First-principles data

Al1 Ru1 [Pm3̄m, No. 221], step along [010] on the Al-terminated (100) surface, one-layer step without reconstruction, taken from a (301) vicinal with 8.9 Å terraces, most stable PBEsol edge at the centre of the chemical potential window, lowest coordination at Al (CN 6), 0.5 more Al per period along the step than bulk and terraces account for by PBEsol => decrease in step formation energy per step period upon structural relaxation -114 meV, number of missing neighbors within 3.09 Å per step period, in excess of those of the terraces 6, unit cell length along the step edge 2.98 Å, ledge height 2.98 Å